DFT-LDA gives AlGa₂BP₄ (space group P3m1) a calculated band gap E_g of 0.72 eV.